[r²SCAN+rVV10] As1 In3 S3 (Cm), (010) surface plane, 10.1 Å slab: surface energy = 0.56 J/m^2